DFT results

Heusler UNi₂Sn, (110) slab, film thickness 4.5 Å
functional: PET-OMat-S (machine-learned potential)
E_surf: 1.18 J/m2

rhombohedral Sr₂AuN [#166], (112̄0) slab, film thickness 7.6 Å
functional: HSE06
theoretical minimum direct band gap: 0.991 eV

PdGeS2Se [C2/m], P substituting for S (2-fold site), 1 in 12
functional: MACE-MPA-0 (machine-learned potential)
remark: doubtful: it includes the strain energy of another functional's geometry
ΔE_sub: 1.41 eV

Nb2CoPt [P4/mmm], neutral Co-on-Pt antisite, 32-atom cell, from the pure elements
functional: PET-OMat-S (machine-learned potential)
E_form: 1.29 eV